When an O atom (bonded to 1 Ga and 2 Zn; 3.24 Å from the defect) at an O vacancy (charge +2; the missing O was bonded to 1 In, 1 Ga and 1 Zn; nearest metals In at 2.4 Å, Zn at 2.5 Å, Ga at 3.0 Å, Ga at 3.4 Å and Zn at 3.8 Å) in low-density a-InGaZnO4 (ρ = 4.75 g/cm³) is calculated with HSE06 on r²SCAN geometries (remark: such values missed their lab check; a learned potential made the glass; includes a lasting rearrangement of the glass), the electric quadrupole coupling constant C_Q of the O-17 nucleus is 5.08 MHz.
We ran r²SCAN+rVV10 on the reaction O-H* + Ru(EtCp)(dmpd) → O-Ru(EtCp)* + Hdmpd (Ru(EtCp)(dmpd) = (2,4-dimethylpentadienyl)(ethylcyclopentadienyl)ruthenium) at a full inhibitor layer of acetic acid (bound by AcOH + OH* → C2H3O2* + H2O; 3.4 per nm²) on a-SiO2 with a surface OH coverage of 4.1 per nm² (1.45 nm² cell) (remark: not checked against measurements; one patch of a glass that a learned potential made; the slab has a lower form) and found that its final-state energy with products adsorbed, relative to reactants at infinite separation is 0.66 eV and its energy of the separated products relative to the separated reactants is 1.41 eV.
We ran harmonic transition-state theory on rev-vdW-DF2 on the reaction BN* → B* + N* on Rh(211) (remark: this method missed its lab check on barriers) and found that its log10 of the forward rate coefficient in s⁻¹ at 200 °C is 0.1, its log10 of the forward rate coefficient in s⁻¹ at 300 °C is 2.3, its log10 of the forward rate coefficient in s⁻¹ at 400 °C is 3.9 and its log10 kb (s⁻¹ per site, unit coverages) at 300 °C is 2.6.
We ran optB88-vdW//rev-vdW-DF2 on the reaction AlH2(dmap)* → AlH2* + dmap* on Cu(111) (dmap: 1-dimethylamino-2-propoxide) (remark: the same calculation in rev-vdW-DF2 missed its lab check; only an estimate, as no saddle converged; further bonds break past the saddle) and found that its forward activation barrier from the adsorbed reactant is 2.01 eV and its transition-state energy relative to the gas-phase reactant is 0.39 eV.
When the gas-phase dissociative electron attachment e⁻ + Rh(iPr-amd)(CO)2 → Rh(iPr-amd)(CO)⁻ + CO (iPr-amd: N,N'-diisopropylacetamidinato) is calculated with B2GP-PLYP-D3(BJ)//ωB97X-D3(BJ) (remark: not checked against measurements), the thermochemical onset at 0 K is 1.04 eV.
We ran optB88-vdW//r²SCAN+rVV10 on the reaction Ru(EtCp)2 → C14H17Ru* + H* (by C-H scission; Ru(EtCp)2 = bis(ethylcyclopentadienyl)ruthenium) at a full inhibitor layer of diethyl sulfide (bound by Et2S → C2H5S* + C2H5*; 2.5 per nm²), less one molecule per cell, on bare Ru(0001) (1.57 nm² cell) (remark: not checked against measurements; the inhibitors move aside, over an unknown barrier) and found that its final-state energy with products adsorbed, relative to reactants at infinite separation is -0.62 eV.
When the reaction MoOF4 → MoOF3* + F* at a full inhibitor layer of bis(dimethylamino)dimethylsilane (bound by SiMe2(NMe2)2 → SiC6H17N2* + ½ H2; 2.0 per nm²), less one molecule per cell, on bare Mo(110) surface (1.54 nm² cell, gas at 10 Pa) is calculated with transition-state theory on optB88-vdW//r²SCAN+rVV10 (remark: not checked against measurements; the product can fall back, so it assumes a further step that takes 1 s; with estimated vibrations), the log10 of the net rate per site in s⁻¹ at 250 °C, ignoring competing reactions is 2.8, the log10 of the net rate per site in s⁻¹ at 400 °C, ignoring competing reactions is 2.2 and the log10 of the net rate per site in s⁻¹ at 550 °C, ignoring competing reactions is 1.8.
When the aqueous oxidation of the Ge-Ge bond of GeH(GeH3)(SiH3)-GeH3 (a cluster model of SiGe) by peracetic acid (3 further explicit waters, etchant at 1 mol/L, one-step oxidation) is calculated with ωB97M-V/C-PCM//B3LYP-D4 (remark: this method missed its lab check; probably too high, as this functional overestimates saddles with a long O-O bond), the Gibbs energy of the transition state relative to the separated reactants (2 Ge-O bonds form, Ge-Ge breaks and O-O breaks, 25 °C) is 166.6 kJ/mol.
We ran LAK on r²SCAN geometries on an O atom (bonded to 2 In and 1 Ga at 1.86 to 2.12 Å) in amorphous indium gallium zinc oxide with an atomic ratio of In:Ga:Zn = 2:1:2 (defect-free, quenched sample 2) (remark: such values missed their lab check; a learned potential made the glass) and found that its electric quadrupole coupling constant C_Q of the O-17 nucleus is 4.09 MHz.
When Si–Ge bond oxidation by aqueous HO2⁻ in the Si(OSiH3)3-GeH3 cluster model of native-oxide-covered SiGe (3 further explicit waters, etchant at 1 mol/L, multistep oxidation) is calculated with ωB97M-V/SMD//B3LYP-D4 (remark: this method missed its lab check; the change with temperature is unreliable; ωB97M-V's barriers for Ge and SiGe are far above those from measured etch rates), the activation free energy at 80 °C (largest rise from the reactants or any earlier minimum) is 44.8 kJ mol⁻¹ and the per-bond log10 TST rate (rate in s⁻¹) for 1 M etchant at T = 80 °C is 6.2.
We ran binary-encounter-Bethe (BEB) theory on Hartree-Fock orbitals with an ωB97M-V threshold on gaseous AlMe(SiH3) (name: methyl(silyl)aluminium) (remark: not checked against measurements) and found that its peak electron-impact total ionization cross section (TICS) is 11.5 Å² and its electron energy at which the ionization cross section peaks is 56 eV.
We ran PBEsol on a Pt interstitial defect in zincblende Si0.5Ge0.5 (an ordered alloy, in the lowest form on its migration path) (remark: not checked against measurements) and found that its lowest principal elastic dipole moment at charge 0 (positive sign: defect expands the lattice) is 7.1 eV, its second-largest principal component of the elastic dipole tensor for charge state 0 (positive if the defect expands the lattice) is 7.7 eV and its highest principal component of the elastic dipole tensor, P_max (charge state 0, positive for expansion of the host) is 7.7 eV.
We ran HSE06 on substitutional Mg on the Al site in zincblende AlP (F-43m) (charge -1) and found that its onsite force constant Φii of the magnesium atom along any direction is 7.8 eV/Å².
We ran HSE06 + Boltzmann transport with a constant mean free path on Chevrel-phase Mo6Se8Tl (r2SCAN structure) (remark: the same calculation in r2SCAN missed its lab check; a component's sign depends on the scattering that is assumed) and found that its low-field ordinary Hall constant at 295 K for a field applied along the a direction (positive if hole-like) is 8.28 ×10⁻¹⁰ m³/C, its ordinary Hall resistivity per unit field ρH/B at 295 K for weak B along c (negative for electron-like conduction) is 2.13 ×10⁻¹⁰ m³/C and its ordinary Hall coefficient R0 in the weak-field limit at 295 K, averaged over directions (negative for electron-like carriers) is 6.23 ×10⁻¹⁰ m³/C.
When H* + SiF* → Si* + HF* on Ir(211) is calculated with r²SCAN+rVV10//rev-vdW-DF2 (remark: the same calculation in rev-vdW-DF2 missed its lab check), the ETS − EIS, with the reactants adsorbed separately as the initial state is 2.47 eV.
We ran HSE06 ΔSCF on r²SCAN geometries on the N–Se complex (N_i–Se_Si) in Si-I (charge +1, atom: Se with 4 Si at 2.41 to 3.08 Å, part of the defect) (remark: such values missed their lab check, which had only other elements; one k-point can split like atoms by about 0.3 eV; less sure, as charge may have moved towards the hole) and found that its ΔEB(Se 3d) relative to Se_Si (q = 0) is 0.48 eV.
We ran r2SCAN on Ru diffusing by the vacancy mechanism in NTi2 (P42/mnm) (on Ti's site, paired with a vacancy of Ti) and found that its Ru magnetic moment at the saddle point is 0.64 μ_B, its relaxation volume at the saddle point is -1.5 Å^3, its closest Ru-N contact in the saddle-point configuration is 2.08 Å and its closest Ru-Ti contact in the saddle-point configuration is 2.51 Å.
We ran PBEsol (partly with r²SCAN force constants) + T-matrix and Boltzmann transport on C on Be's site in wurtzite BeO (P63mc) (charge +2, no free-carrier scattering, 1e20 defects/cm³) (remark: the same calculation in r2SCAN missed its lab check on dopants that give free carriers) and found that its average phonon-defect relaxation rate 1/τ at 3 THz, mass mismatch only is 0.0059 ns⁻¹, its average phonon-defect relaxation rate 1/τ at 4 THz, mass mismatch only is 0.019 ns⁻¹, its average phonon-defect relaxation rate 1/τ at 6 THz, mass mismatch only is 0.11 ns⁻¹, its average phonon-defect relaxation rate 1/τ at 8 THz, mass mismatch only is 0.45 ns⁻¹, its average phonon-defect relaxation rate 1/τ at 12 THz, mass mismatch only is 2.9 ns⁻¹ and its average phonon-defect relaxation rate 1/τ at 16 THz, mass mismatch only is 2.9 ns⁻¹.
When a freestanding (001)-oriented Hf0.5Zr0.5O2 thin film 6 cation layers thick, cut from the ferroelectric orthorhombic Pca2_1 phase (polar axis c, Hf and Zr in alternate planes, with 2 NH3 taken up on each face per 26 Å² cell, faces named by its polarization as cut) is calculated with LDA on r²SCAN+rVV10 geometries (remark: not checked against measurements; the film left that phase as it relaxed, and what it became depends on the search; sensitive to the arrangement of H), the ΔE_vac (P+ surface minus P− surface) is -1.06 eV.
We ran HSE06 on the (120) twin boundary in monoclinic HfO2 (remark: from thin grains and few k-points, so it can be tenths of an eV off; the two grains' band edges are offset, which narrows the gap; a lower structure may exist) and found that its calculated band gap is 5.62 eV, its EHO − E_VBM(bulk) is -0.09 eV and its lowest unoccupied level measured from the bulk CBM is -0.11 eV.
We ran r²SCAN+rVV10 on the reaction S-H* + Hf(NMe2)4 → S-Hf(NMe2)3* + HNMe2 (first ligand exchange) on Ge(100)-(2×1), with one SH and one H on each dimer, and every SH on the same side of the row (1.28 nm² cell) (remark: not checked against measurements; the reference surface relaxed to a lower form) and found that its ΔE_ads before reaction (negative if bound) is -0.69 eV, its overall reaction energy, from separated reactants to separated products is -1.13 eV, its reaction energy from separated reactants to adsorbed products, before desorption is -1.58 eV and its energy required to desorb the gaseous product is 0.44 eV.
When the reaction Co(CO)3(NO)(g) + Si2H6(g) → CoSi2(s) + 3 CO(g) + 3 H2(g) + NO(g) is calculated with r²SCAN+rVV10//rev-vdW-DF2 (remark: this method missed its lab check, putting depositions too far uphill), the electronic energy change of the reaction, ΔE is 1.87 eV, the thermodynamic driving force as ΔG of reaction at 200 °C, each gas at 1 bar is -1.30 eV, the thermodynamic driving force as ΔG of reaction at 300 °C, each gas at 1 bar is -1.90 eV and the thermodynamic driving force as ΔG of reaction at 400 °C, each gas at 1 bar is -2.49 eV.
When Si migration by the vacancy mechanism in Al (Fm-3m) (path: the lowest for long-range travel, on Al's site, paired with a vacancy of Al) is calculated with r2SCAN (remark: a rival form or path lies close; the same calculation in PBEsol missed its lab check), the activation volume for migration (positive when the barrier increases with pressure) is 3.6 Å^3, the biaxial strain sensitivity of the activation energy for migration, (111) plane, tension positive, signed minimum over orientations is -32 meV/%, the biaxial strain sensitivity of the activation energy for migration, (111) plane, tension positive, signed maximum over orientations is -15 meV/%, the min. dE_m/dε over orientations (uniaxial stress ∥ [100], tensile ε > 0) is -46 meV/% and the max. dE_m/dε over orientations (uniaxial stress ∥ [100], tensile ε > 0) is 12 meV/%.
When Al/Rh-terminated RhAl(110): AlH(N(CH3)3)* -> AlH* + N(CH3)3* is calculated with harmonic transition-state theory on RPBE//rev-vdW-DF2 (remark: further bonds break past the saddle), the log10 of the forward rate coefficient in s⁻¹ at 200 °C is 2.6, the log10 of the forward rate coefficient in s⁻¹ at 300 °C is 4.7, the log10 of the forward rate coefficient in s⁻¹ at 400 °C is 6.1 and the log10 kb (s⁻¹ per site, unit coverages) at 300 °C is 8.4.
When one Cl2 molecule in methylated silica glass (SiCOH) with three Si atoms for every two methyl groups (simulation cell Si27C18O45H54) (at one cell's bottleneck, centred 1.96 Å from the nearest atom of the undisturbed glass, closest contact Cl to H 2.62 Å, at the transition state) is calculated with r²SCAN+rVV10 (remark: the glass is a bond-switching model; for the intact gas, which may also react with the glass; a lower path may be missing), the highest harmonic eigenfrequency of the guest with the glass immobilised is 550 cm^-1, the rigid-host harmonic frequency ω of guest mode 2 (in descending order of frequency) is 140 cm^-1, the guest harm. vib. freq. (3rd highest, glass fixed) is 120 cm^-1, the 4th highest guest harmonic frequency in the frozen-host approximation is 100 cm^-1 and the 5th highest guest harmonic frequency in the frozen-host approximation is 90 cm^-1.
We ran HSE06 on an As dangling bond (backed by two Ga and one Al) near the interface of Al2O3 on As-terminated GaAs(001) (1.0 Å into the GaAs from interface 2, the lower As-terminated (001) face of GaAs against Al2O3, total charge +1, reaction: among the atoms of As-H + H in a bond of the channel, a step that breaks As-Al and As-H and forms As-H and Ga-As) (remark: one path at one site in one model; a more direct path may be much lower; not checked against measurements) and found that its energy barrier from the initial state to the transition state is 0.68 eV and its ETS − EFS is 1.71 eV.
When Ag4 cluster on defective freestanding 1L-MoS2, with 1 of every 16 top-face S atoms missing (lowest flat-lying form) is calculated with r²SCAN+rVV10 (remark: the flat form isn't level), the shortest Ag-Ag internuclear distance in the cluster is 2.71 Å, the shortest bond length to surface S is 2.56 Å, the total Bader charge of the cluster is 0.61 e, the net Hirshfeld spin moment of the cluster is 0.2 μ_B and the adhesion energy from a single-point free-cluster reference at the supported geometry (positive if bound) is 3.50 eV.
When the reaction CH3NCH* → CH2NCH* + H* on Ru/Si-terminated CsCl-type RuSi(110) is calculated with RPBE//rev-vdW-DF2 (remark: not checked against measurements), the reaction energy with each species adsorbed separately is 0.88 eV.
When the reaction [C2H3O2]* + HfCp2Me2 → Me* + [C2H3O2]Hf(C5H5)2Me* (HfCp2Me2 = bis(cyclopentadienyl)dimethylhafnium) at a full inhibitor layer of acetic acid (bound by AcOH → C2H3O2* + ½ H2; 7.4 per nm²), less one molecule per cell, on bare W(110) surface (1.48 nm² cell, gas at 10 Pa) is calculated with transition-state theory on r²SCAN+rVV10 (remark: not checked against measurements; from a constrained structure, not a true saddle; the final products' energy is unknown; with estimated vibrations), the log10 of the net rate per site in s⁻¹ at 150 °C, ignoring competing reactions is -41.5, the log10 of the net rate per site in s⁻¹ at 250 °C, ignoring competing reactions is -34.4 and the log10 of the net rate per site in s⁻¹ at 350 °C, ignoring competing reactions is -29.5.
When interstitial-type H defect near the boundary of non-crystalline HfO2 on non-crystalline SiO2 (4.0 Å into the amorphous SiO2 from interface 2, bonded to 1 O at charge +1, bonded to 1 Si at charge -1) is calculated with HISS (remark: one site in one model; a metastable level in HSE06; includes a wider rearrangement of the stack; its depth differs with its charge; the same calculation in HSE06 missed its lab check), the 0/-1 trap level above the valence band edge of amorphous HfO2 is 3.76 eV.
We ran LC-ωPBE-D3(BJ)/SMD//B3LYP-D4 with no outer waters and a literature proton hydration energy on the aqueous equilibrium [Fe(C2H7NO)(H2O)5]³⁺ ⇌ [Fe(C2H6NO)(H2O)4]²⁺ + H2O + H⁺ (ligand, in any protonation state: ethanolamine) (remark: the same calculation in ωB97M-V/SMD missed its lab check; the method's mean absolute error on like measurements is 4.1 log units) and found that its pK_a at 25 °C is -1.6.
When the F + Mo system (two neutral atoms in free space) (lowest electronic state found, the interaction energy over the bare nuclei's repulsion) is calculated with scalar-relativistic r²SCAN (remark: not checked against measurements), the interatomic screening function at 0.5 Å separation is 0.0705, the interatomic screening function at 0.6 Å separation is 0.0469, the interatomic screening function at 0.7 Å separation is 0.0302, the interatomic screening function at 0.8 Å separation is 0.0195, the interatomic screening function at 0.9 Å separation is 0.0128 and the interatomic screening function at 1 Å separation is 0.00846.